Calculated properties

Calculations on the etch step (*Ge)2(*GeH)GeH + N2O(g) → (*Ge)2GeH-O-*GeH + N2(g) (N2O inserting O into the Ge-Ge dimer bond) on H-Ge(100) surface (2×1, 1 H on each dimer atom) (1.28 nm² cell) with HSE06-D3(BJ)//r2SCAN+rVV10 with a ωB97M-V cluster correction (remark: not checked against measurements) yield an adsorption energy of the pre-reaction complex (negative if exothermic) of -0.15 eV, a ΔE (separated reactants → separated products) of -3.47 eV, a relative energy of the adsorbed product state (separated reactants = 0) of -3.58 eV and an energy required to desorb the volatile reaction product of 0.11 eV.
With RPBE//r2SCAN+rVV10, we obtain for the reaction N-SiH(NMe2)2* + NH2 → N-SiH(NMe2)(NMeCH2)* + NH3 (hydrogen abstraction by a radical; following N-H* + SiH(NMe2)3 → N-SiH(NMe2)2* + HNMe2; the grafted Si is bonded to one NH of the surface) on β-Si3N4(0001) with 6.0 NH2 and 6.0 NH per nm² (1.50 nm² cell) (remark: not checked against measurements; no other adsorption site was searched) an energy of adsorption of the unreacted species (exothermic taken as negative) of -0.06 eV.
Calculations on the reaction HCl(g) → Cl* + H* (dissociative adsorption; Cl goes to the In adatom and H to the In rest atom) at an adatom and the nearest rest atom (bare In and bare In) on clean InN(0001) with a 2×2 In-adatom reconstruction (1.30 nm² cell) with HSE06-D3(BJ)//r2SCAN+rVV10 (remark: not checked against measurements; its electronic state is in doubt; the path was followed in a higher electronic state; the surface has already gained unpaired spins) yield a precursor-state adsorption energy before reaction (negative = bound) of -0.12 eV.
Calculations on the ligand transfer F* + Ga(NMe2)3 → NMe2* + GaF(NMe2)2, which hands NMe2 to a top Al atom (originally bonded to 2 O and 2 F) on amorphous Al2O3 with 7.2 F per nm² (1.11 nm² cell) with RPBE//r2SCAN+rVV10 (remark: not checked against measurements; one patch of a glass that a learned potential made; the surface is metastable, as it has a lower form) yield an adsorption energy of the unreacted molecule (negative = exothermic) of -0.45 eV, a ΔE_rxn (separated reactants → separated products) of 0.38 eV, a reaction energy with products still adsorbed, relative to the separated reactants of 0.32 eV and a reaction energy of the product desorption step of 0.07 eV.
With r2SCAN+rVV10, we obtain for the reaction (O)2ZrCl2* + H2O → (O)2ZrCl(OH)* + HCl (co-reactant's ligand exchange; following O-H* + ZrCl4 → O-ZrCl3* + HCl and then O-H* + O-ZrCl3* → (O)2ZrCl2* + HCl; the grafted Zr is bonded to two O and one OH of the surface) on amorphous SiO2 with 4.1 OH per nm² (1.45 nm² cell) (remark: not checked against measurements; includes a rearrangement of the surface; one patch of a glass that a learned potential made) an energy of adsorption of the unreacted species (exothermic taken as negative) of -1.10 eV.
Calculations on the etch step (*Si)2(*SiH)Si(NH2) + HBr(g) → (*Si)2(*SiH)SiBr + NH3(g) (HBr replacing NH2) on silicon (100)-(2×1) surface whose dimers each carry one NH2 and one H, with NH2 always on the same side of the row (1.18 nm² cell) with HSE06-D3(BJ)//r2SCAN+rVV10 with a CCSD(T) cluster correction (remark: not checked against measurements; a proton is already shared or passed in the adsorbed state) yield an adsorption energy of the pre-reaction complex (negative if exothermic) of -0.95 eV.
Calculations on the reaction SiH3CH3(g) + H* → SiH2CH3* + H2(g) (exchange with a surface group; the two bonds swap partners) at a surface Sn atom next to Ge on H-covered Ge(001)-2×1 (2.56 nm² cell) with r2SCAN+rVV10 (remark: not checked against measurements) yield a precursor-state adsorption energy before reaction (negative = bound) of -0.25 eV, a ΔE_rxn from the separated reactants to the separated products of -0.40 eV, an energy change from separated reactants to products still adsorbed on the surface of -0.41 eV and an E_des (product) of 0.01 eV.
Calculations on the reaction CoCp(CO)2 → Co(C5H5)(CO)* + CO* (dissociative adsorption) on bare Cu(111) surface (0.88 nm² cell) with RPBE//r2SCAN+rVV10 (remark: not checked against measurements; a structure isn't fully relaxed) yield a precursor-state adsorption energy before reaction (negative = bound) of 0.69 eV and an overall reaction energy, from the separated reactants to the product of 0.49 eV.
With HSE06-D3(BJ)//r2SCAN+rVV10, we obtain for the reaction SnH4(g) → SnH3* + H* (dissociative adsorption) at neighbouring atoms of two dimers in one row (bare Ge and bare Ge) on clean Si(001)-(2×1) surface (2.36 nm² cell) (remark: not checked against measurements) a precursor-state adsorption energy before reaction (negative = bound) of -0.88 eV.
Calculations on the reaction Ga(C2H5)3(g) → Ga(C2H5)2* + C2H5* (dissociative adsorption; Ga(C2H5)2 goes to the As atom and C2H5 to the Ga atom) at two bonded surface atoms (bare Ga and bare As) on clean GaAs(110) (1.35 nm² cell) with r2SCAN+rVV10 (remark: not checked against measurements) yield a precursor-state adsorption energy before reaction (negative = bound) of -1.30 eV and an overall reaction energy, from the separated reactants to the product of -1.62 eV.
Calculations on the reaction AlMe3 → AlMe2* + Me* (dissociative adsorption) on bare Cu2O(111) (1.24 nm² cell) with rev-vdW-DF2//r2SCAN+rVV10 (remark: not checked against measurements; includes a rearrangement of the surface; the reference surface relaxed to a lower form) yield an energy of adsorption of the unreacted species (exothermic taken as negative) of -2.12 eV.
With RPBE//r2SCAN+rVV10, we obtain for the reaction AsH3(g) → AsH2* + H* (dissociative adsorption; AsH2 goes to the Al atom and H to the As atom) at two bonded surface atoms (bare Al and bare As) on clean (110)-oriented GaAs surface (1.35 nm² cell) (remark: not checked against measurements) a precursor-state adsorption energy before reaction (negative = bound) of -0.21 eV, an overall reaction energy, from the separated reactants to the product of 0.24 eV and a best-site reaction energy, separated reactants to product (best of the sites found) of -0.32 eV.
With rev-vdW-DF2//r2SCAN+rVV10, we obtain for the reaction RuCp2 → Ru(C5H5)* + C5H5* (dissociative adsorption) on bare Rh(111) surface (0.99 nm² cell) (remark: not checked against measurements; its electronic state is in doubt; r2SCAN+rVV10's magnetism here may be an artefact) a precursor-state adsorption energy before reaction (negative = bound) of -0.89 eV.
Calculations on the reaction O-H* + Sn(NMe2)4 → O-Sn(NMe2)3* + HNMe2 (first ligand exchange) on hydroxylated w-ZnO(10-10) (3.0 terminal OH, 3.0 bridging OH and 3.0 H2O per nm²) (1.34 nm² cell) with HSE06-D3(BJ)//r2SCAN+rVV10 (remark: not checked against measurements) yield a precursor-state adsorption energy before reaction (negative = bound) of -1.22 eV, a ΔE_rxn from the separated reactants to the separated products of -1.07 eV, a reaction energy at the most stable site found, from separated reactants to separated products of -1.26 eV, an energy change from separated reactants to products still adsorbed on the surface of -1.29 eV and an E_des (product) of 0.22 eV.
Calculations on the reaction In(CH3)3(g) → In(CH3)2* + CH3* (dissociative adsorption; In(CH3)2 goes to the N atom and CH3 to the Al atom) at two top atoms that face each other across a trough (bare Al and bare N) on clean AlN(10-10) (1.23 nm² cell) with RPBE//r2SCAN+rVV10 (remark: not checked against measurements) yield a precursor-state adsorption energy before reaction (negative = bound) of -0.79 eV and an overall reaction energy, from the separated reactants to the product of -1.01 eV.
Calculations on the ligand transfer F* + AlCl(CH3)2 → CH3* + AlFCl(CH3), which hands CH3 to a top Mg atom (originally bonded to 5 F; already with 1 CH3 in place of as many F) on MgF2(110) (1.58 nm² cell) with ωB97M-V//r2SCAN+rVV10 (remark: not checked against measurements) yield an adsorption energy of the unreacted molecule (negative = exothermic) of -1.93 eV.
Calculations on the etch step (*C)3CH + HF(g) → (*C)3CF + H2(g) (HF replacing H) on diamond(111) with one H on each top C atom (0.88 nm² cell) with HSE06-D3(BJ)//r2SCAN+rVV10 (remark: not checked against measurements) yield an adsorption energy of the pre-reaction complex (negative if exothermic) of -0.10 eV, a ΔE (separated reactants → separated products) of 0.82 eV, a relative energy of the adsorbed product state (separated reactants = 0) of 0.76 eV and an energy required to desorb the volatile reaction product of 0.06 eV.
Calculations on the reaction Ti(NMe2)4 → Ti(NMe2)3* + NMe2* (dissociative adsorption) on bare Ta(110) surface (1.23 nm² cell) with r2SCAN+rVV10 (remark: not checked against measurements) yield a precursor-state adsorption energy before reaction (negative = bound) of -3.43 eV, an overall reaction energy, from the separated reactants to the product of -3.11 eV and a best-site reaction energy, separated reactants to product (best of the sites found) of -3.87 eV.
Calculations on the reaction AlMe3 → AlMe2* + Me* (dissociative adsorption) on pristine MgO(100) surface (1.41 nm² cell) with r2SCAN+rVV10 (remark: not checked against measurements) yield a precursor-state adsorption energy before reaction (negative = bound) of -2.03 eV and an overall reaction energy, from the separated reactants to the product of 0.07 eV.